Computed values

compound	space group	system	method	remark	E_f [eV per atom]
PbSrCl4	P4/nmm	-	LAK	doubtful: it includes the strain energy of another functional's geometry	-2.07
Sn2Ag3Ni3	Pmm2	-	LDA	-	0.02
Al3B5As8	Pm	-	PBEsol	doubtful: it includes the strain energy of another functional's geometry	0.13
Nb3TaS4Se4	P3m1	-	PBE+D3(BJ)	-	-0.99
SnZrSe4	-	nanosheet	LDA	-	-0.73
InCuAu	P3m1	-	MACE-MPA-0 (machine-learned potential)	-	0.01
BiSbTe3	Cm	-	r2SCAN+D3(BJ)	doubtful: it includes the strain energy of another functional's geometry	-0.13
Tl2IBr	P4/mmm	-	SevenNet-0 (machine-learned potential)	-	-0.88
Pb2RbCsI6	P4/mmm	-	LDA	doubtful: it includes the strain energy of another functional's geometry	-1.23
Cu3Se2Te	P3m1	-	PET-OMAD-S (machine-learned potential)	-	-0.06
PbZnSSe	R3m	-	WC	-	-0.49
SnGeS2	P4mm	-	r2SCAN+rVV10	-	-0.27
RuKCsF6	F-43m	-	LDA	-	-2.49
Ge3HfSn2S9	Cmmm	-	PET-OMat-S (machine-learned potential)	-	-0.14
Sn2GeSiSe8	Cmm2	-	PBE	-	-0.08
GeSi2C3	P3m1	-	PBEsol	doubtful: it includes the strain energy of another functional's geometry	-0.04